SiC in No. 186, P_C at the Si-core 90° Shockley partial in the basal plane, 4H polytype, Burgers vector 1/3⟨1-100⟩, line along ⟨11-20⟩, glide plane (0001), core structure: glide set, with the double-period reconstruction, one defect per 12.3 Å of line by HSE06 on r2SCAN geometries (remark: the same calculation in r2SCAN missed its lab check in Si) => segregation energy to the dislocation with EF at VBM + 0.6 eV, sign chosen so that positive means attraction 1.62 eV, segregation energy to the dislocation with EF at VBM + 2.91 eV, sign chosen so that positive means attraction 1.62 eV